Computed values

| Crystal | Symmetry | System | Method | Electronic density of states near the Fermi level (within about 0.2 eV) [states/eV per atom] | Degree of spin polarisation around E_F [%] | Maximum atom-resolved spin moment [μB] | Spin-orbit-induced magnetic anisotropy energy (positive for an easy axis) [meV/atom] | Uniaxial magnetocrystalline anisotropy constant K_u (positive for easy axis) [MJ/m³] | m_L (most magnetic element) [μB] |
|---|---|---|---|---|---|---|---|---|---|
| MnNiSn | P63/mmc | on the lattice of MnNiGe | PBEsol | 0.600 | -17.28 | 2.395 | 0.058 | 0.781 | 0.019 |